Computed values

Au2PtSc in I-4m2; DFT (r2SCAN); field gradient Vzz (Sc): -1.10 ×10²¹ V/m²; field gradient's asymmetry (Sc): 0.00; quadrupole coupling size (Sc): 5.85 MHz; highest NQR line (Sc): 1.25 MHz